HSE06 hybrid DFT predicts that SrMg₂N₂ [P-3m1] has a calculated electronic band gap of 2.76 eV.

r2SCAN meta-GGA predicts that KLaHf₂O₆ [P4/mmm] has a calculated electronic band gap of 4.03 eV.

DFT (PBE) gives CaSn [Cmcm] (+2% uniaxial strain along [001], other dimensions held) a calculated electronic band gap of 0.00 eV.

HSE06@PBE gives pyrite-type tin dioxide [Pa-3] a calculated electronic band gap of 2.10 eV. Experimentally, SnO2 (P42/mnm) has a band gap of 3.6 eV (bulk).

DFT-LDA predicts that Ti2Rh [I4/mcm] has a calculated electronic band gap of 0.00 eV. When Ti2Rh (phase not stated) is measured, the band gap is 0 eV (a metal, no gap).

PBE+D3(BJ) predicts that In4Se3S [P3m1] (+1% uniaxial strain along [1-100], other dimensions held) has a calculated electronic band gap of 0.33 eV.

DFT (PBEsol) gives TaSi₂C₃ [P3m1] (+3% uniaxial strain along [0001], other dimensions held) a calculated electronic band gap of 0.00 eV.

r2SCAN meta-GGA predicts that a 2D form of hafnium disulfide (HfS₂) has a calculated electronic band gap of 1.70 eV.

PW91 gives Hf₃Ti₅N₈ [P2/m] (+3% biaxial strain in the (001) plane) a calculated electronic band gap of 0.00 eV.

GW (G0W0@PBE) gives zinc oxide (ZnO) a calculated electronic band gap of 1.87 eV. In experiments on it, the band gap is 3.37 eV (300 K).

DFT (PBE) predicts that antiperovskite Ti₃InC has a calculated electronic band gap of 0.00 eV.

HSE06@PBE predicts that h-boron nitride (+1.5% uniaxial strain along [0001], other dimensions held) has a calculated electronic band gap of 4.87 eV. In the lab, unstrained BN (hexagonal, P63/mmc) shows a band gap of 5.97 eV (single crystal).